HfO₂ [Pca2₁], Ta-on-Hf substitution, charge -1, spin 1, about C1 symmetry, nucleus: Hf with 7 O at 2.05 to 2.23 Å, 3.42 Å from the atom with the most spin, mean of 2 alike; r²SCAN on HSE06 geometries (remark: hardly checked against measurements for such a metal; the electron may be partly the host's own; the isotropic part lacks core polarization); ¹⁷⁷Hf Fermi contact hyperfine interaction 7.26 MHz; dipolar ¹⁷⁷Hf hyperfine coupling constant T (A∥ = a_iso + 2T) -0.25 MHz